According to r2SCAN, a (2 0 1)-oriented surface of β1-NiZn (no spin) has a surface formation energy of 1.9 J m-2.
At the r2SCAN level, a (11-22)-oriented surface of trigonal BaGeTeO6 (P312) shows a surface formation energy of 0.9 J m-2.
According to r2SCAN, a (1 -1 0)-oriented surface of triclinic Sr24Hf6O35Se (P1) (remark: perhaps lowered by a distortion) has a surface formation energy of 0.8 J m-2.
According to r2SCAN, a (0001)-oriented surface of hexagonal tantalum vanadium silicide Ta3V7Si6 (P-62m) has a surface formation energy of 2.3 J m-2.
At the r2SCAN+U level, the (10-14) surface of NiSnO3 (R-3) shows a surface formation energy of 1.3 J m-2.
According to r2SCAN, a (3 1 0)-oriented surface of cubic Cr-Ga compound CrGa4 (Im-3m) (no spin) has a surface formation energy of 1.7 J m-2.
At the r2SCAN level, a (1 1 3)-oriented surface of tetragonal platinum cadmium arsenide Pt5CdAs (P4/mmm) shows a surface formation energy of 1.4 J m-2.
According to r2SCAN+rVV10, a (1 0 -2)-oriented surface of monoclinic LiH5C3O4 (P2_1/c) has a surface formation energy of 0.2 J m-2.
At the r2SCAN level, the (101) surface of Y12Pd5In (Immm) shows a surface formation energy of 1.1 J m-2.
According to r2SCAN, a (1 1 1)-oriented surface of cubic Mn-Pt-Zn compound MnPtZn2 (Fm-3m) has a surface formation energy of 1.4 J m-2.
At the r2SCAN level, a (0 0 1)-oriented surface of tetragonal lithium strontium niobium oxide Li2Sr2Nb3O10 (I4/mmm) shows a surface formation energy of 0.8 J m-2.
At the r2SCAN level, a (1 0 0)-oriented surface of cubic antiperovskite Sr3BiN (remark: may be polar) shows a surface formation energy of 0.8 J m-2.
According to r2SCAN, a (2 2 1)-oriented surface of cubic Li-Pd compound Li3Pd (Fm-3m) (remark: perhaps lowered by a distortion) has a surface formation energy of 0.7 J m-2.
According to r2SCAN, the (001) surface of Co3P (I-4) has a surface formation energy of 1.9 J m-2.
At the r2SCAN+rVV10 level, a (1 0 -2)-oriented surface of wurtz-kesterite Ag2ZnSiS4 shows a surface formation energy of 0.6 J m-2.
According to r2SCAN+rVV10, a (1 1 1)-oriented surface of G-phase Hf6Co16Ge7 has a surface formation energy of 2.4 J m-2.
At the r2SCAN level, the (120) surface of Ti2Zn5Ge (Pbam) shows a surface formation energy of 1.7 J m-2.
At the r2SCAN+rVV10 level, a (1 0 -1)-oriented surface of monoclinic InTe2Se (P2_1/m) shows a surface formation energy of 0.3 J m-2.
According to r2SCAN, a (2 1 0)-oriented surface of rock-salt indium monophosphide (Fm-3m) has a surface formation energy of 0.6 J m-2. In the lab, InP (F-43m) shows a surface energy of 0.86 J/m² (single crystal, (110) face, indentation bend fracture).
At the r2SCAN level, the (010) surface of AgPtSbS2 (Cmc21) shows a surface formation energy of 0.5 J m-2.
At the r2SCAN+rVV10 level, a (0 0 1)-oriented surface of monoclinic potassium gadolinium bromide K3GdBr6 (C2) (remark: may be polar) shows a surface formation energy of 0.3 J m-2.
At the r2SCAN level, the (010) surface of MnFeGa (Pnma) shows a surface formation energy of 1.9 J m-2.
At the r2SCAN level, a (1 0 1)-oriented surface of monoclinic lithium cadmium oxide Li2Cd2O3 (C2/m) shows a surface formation energy of 0.6 J m-2.
At the r2SCAN level, the (210) surface of half-Heusler ScPdSb (F-43m) shows a surface formation energy of 1.4 J m-2.
According to RPBE, a (2 2 1)-oriented surface of orthorhombic palladium copper selenide PdCu2Se (Cmcm) (remark: perhaps lowered by a distortion) has a surface formation energy of 0.2 J m-2.
According to r2SCAN, a (2 0 -1)-oriented surface of monoclinic Cs10As2S8ICl3 (Cm) has a surface formation energy of 0.1 J m-2.
According to r2SCAN, the (11-21) surface of SmCuCd (P-62m) has a surface formation energy of 1.1 J m-2.
At the r2SCAN level, a (2-1-16)-oriented surface of dolomite-type MgSn(BO3)2 shows a surface formation energy of 1.3 J m-2.
According to r2SCAN, a (1 1 2)-oriented surface of tetragonal neodymium gallium antimonide NdGaSb2 (I-42d) has a surface formation energy of 0.7 J m-2.
According to r2SCAN, a (1 1 2)-oriented surface of tetragonal strontium calcium vanadium oxide Sr4Ca11VO16 (I4/mmm) has a surface formation energy of 1.3 J m-2.
At the r2SCAN+rVV10 level, a (3 1 0)-oriented surface of monoclinic Nd-Cu-Sn compound NdCu2Sn2 (C2/m) shows a surface formation energy of 1.1 J m-2.
According to r2SCAN+rVV10, the (321) surface of Nb (Im-3m) has a surface formation energy of 2.7 J m-2. In the lab, Nb (Im-3m) shows a mean surface energy of 2.1 J/m² (high temperature, near melting point).